| Formula | Space group | Case | Theory | Remark | Result |
|---|---|---|---|---|---|
| monoclinic hafnium oxide | P2$_1$/c | interstitial iridium atom, net spin moment: 1 μB for charge 0, 0 μB for charge -1, metastable defect configuration for charge -1 | DD-r2SCAN | one charge is never the lowest (negative U); such barriers missed their lab check, and real ones can be far lower | activation barrier for capture of an electron at charge 0, Marcus model 0.07 eV |
| antipolar orthorhombic (Pbca) HfO2 with Ca on 3.12% of the cation sites and compensating vacancies on 1.56% of the O sites | - | clamped to the polar phase's (001) plane at +2% biaxial strain, in its own lowest orientation, one quasi-random Hf31CaO63 cell | r2SCAN+rVV10 | not checked against measurements | shortest edge length of the pseudo-cubic unit cell 4.928 Å; intermediate edge length of the pseudocubic cell 5.122 Å; largest pseudocubic lattice parameter 5.340 Å |
| the aqueous reaction H3PO4 + Si(OH)3(N(SiH3)2) → Si(OH)3(OP(O)(OH)2) + SiH3(NHSiH3) | - | undissociated molecules at 1 mol/L in pure water, no explicit solvent | PBE0-D3(BJ)/SMD//B3LYP-D4 | checked against only a few measurements | free energy of reaction ΔG$_r$ (T = 25 °C) -30.3 kJ mol⁻¹ |
| buckhornite (Pb$_2$BiAuTe$_2$S$_3$) | - | r2SCAN cell and atomic positions, with b > c > a | r2SCAN + SOC + Boltzmann transport with a constant relaxation time | the same calculation in r2SCAN missed its lab check on Hall coefficients for a constant mean free path; without dispersion, so weakly bound layers or chains may lie too far apart; so anisotropic that a polycrystal's value can lie far from the mean; numerically unsure, as it hardly conducts in one direction | ordinary R$_H$ at 295 K (H ∥ a, low-field limit, negative if electron-like) 2.71 ×10⁻¹⁰ m³/C; normal Hall coefficient at 295 K (low field along b, negative for n-type conduction) 78.2 ×10⁻¹⁰ m³/C; ordinary weak-field Hall coefficient at 295 K with the field along the c axis (negative for electron-like carriers) -34.6 ×10⁻¹⁰ m³/C; ordinary R$_H$ at 295 K (low-field limit, directional average, negative if electron-like) 15.4 ×10⁻¹⁰ m³/C |
| dissociation of adsorbed cyclo[C(CH$_2$CH$_3$)(SiCl$_3$)CHCHCHCH] into adsorbed EtCp and SiCl$_3$ on the Ni/Si-terminated (111) surface of NiSi | - | - | harmonic transition-state theory on r2SCAN+rVV10//rev-vdW-DF2 | the same calculation in rev-vdW-DF2 missed its lab check on barriers; a lower path, on which other bonds change too, may exist | log10(k$_f$/s⁻¹) at 200 °C -8.2; log10(k$_f$/s⁻¹) at 300 °C -4.0; log10(k$_f$/s⁻¹) at 400 °C -1.1; log10(k$_{rev}$/s⁻¹) at 300 °C, per site at unit coverages -16.4; reactive sticking coefficient at 300 °C (log10) -6.1 |
| zinc-blende boron phosphide | F$\bar{4}$3m | chromium incorporated on the boron sublattice, q = +1, 2 unpaired spins | HSE06 (partly with r2SCAN force constants) + T-matrix | not checked against measurements; leaves out scattering by the defect's spin or reorientation; from a small supercell, whose images affect the defect strongly | phonon-scattering resonance frequency f$_{res}$ 3.7 THz |
| Σ9 (114)[1-10] symmetric tilt grain boundary in bcc W | - | - | r2SCAN meta-GGA | not checked against measurements | ideal work of separation 5.47 J/m² |
| β-silicon nitride | - | phosphorus incorporated on the silicon sublattice, direction-averaged, defect charge +1, carrier-phonon scattering not included | PBEsol (partly with r2SCAN force constants) + T-matrix and Boltzmann transport | the same calculation in r2SCAN missed its lab check on dopants that give free carriers; the defect's scattering is probably a little low; this method makes the pure crystal's conductivity far too high; a defect's relative effect may be much too large | concentration of defects at which the phonon thermal conductivity at 300 K falls by 10% 1.3e+20 cm⁻³ |
| polar o-phase (Pca21) Hf$_{0.5}$Zr$_{0.5}$O$_2$ (010) film with 4 layers of metal ions and vacuum on both sides | - | polar direction c, Hf/Zr/Hf/Zr plane sequence, each surface loses 2 O per 27 Å² cell and gains 2 F per O lost | HSE06 on r2SCAN+rVV10 geometries | not checked against measurements; it may have no barrier to the lower form; only metastable; the k-mesh can miss a band edge | depth of the bulk conduction band minimum below the higher of the two surface vacuum levels 5.18 eV; electron affinity from the bulk CBM at the surface with the lower vacuum level 2.93 eV |
| clean Si-Co-Si trilayer-terminated CoSi$_2$(111) | - | surface Si atom (bonded to 3 Co and 2 Si, and to O of the adsorbate; 0.1 Å below the adsorbate-free surface's top heavy atom) beside intact adsorbed OH, adsorption density 0.91 nm⁻² | PBEsol ΔSCF on r2SCAN+rVV10 geometries | its lab check passed, but had no case like this | Si 2p3/2 core-electron binding energy (CEBE) from E$_F$ on a scale anchored to one measured line 99.79 eV; Si 2p3/2 chemical shift referenced to the substrate's own Si 2p3/2 line 0.21 eV |
| bare Ru(0001) surface | - | one impact of a neutral 25 eV Ar atom, normal incidence, aimed 0.1 Å from the center of the widest gap in the top layer, impact parameters 1.46 and 1.58 Å to two top-layer Ru atoms, slab temperature 0 K, depth measured from the topmost host atom (negative above it) | r2SCAN molecular dynamics | one trajectory, not a mean | projectile nearest-neighbour distance after 35.8 fs 1.74 Å; projectile nearest-neighbour distance after 66.7 fs 2.57 Å; projectile nearest-neighbour distance after 86.5 fs 2.94 Å; projectile nearest-neighbour distance after 103.6 fs 3.28 Å; projectile nearest-neighbour distance after 120.1 fs 3.70 Å; projectile nearest-neighbour distance after 136.4 fs 4.19 Å |
| pre-reactive complex for the silylation reaction RhCl(PF3)2 + SiH4 → Rh(SiH3)(PF3)2 + HCl in the gas phase | - | singlet state | PBE0-D3(BJ)//ωB97X-D3(BJ) | not checked against measurements | H$_{rel}$ (298 K, separated reactants as zero) -83.9 kJ mol⁻¹ |